Calculated properties

1. FeF4 (I4/mmm): r²SCAN+U crystal density 3.57 g/cm³, energy relative to the most stable decomposition products 47 meV atom⁻¹
2. VSiO3 (R3c): r²SCAN+U magnetic moment per atom 0.0 μB/atom
3. C4Hf3Ta (R-3m): r2SCAN shear modulus G 212.2 GPa, Young's modulus 504 GPa
4. BaO3Th (Cmcm): r2SCAN crystal density 7.60 g/cm³, energy relative to the most stable decomposition products 94 meV atom⁻¹, E_coh 6.83 eV atom⁻¹ [measured: BaO3Th (perovskite type): density 7.68 g/cm³ (X-ray cell volume)]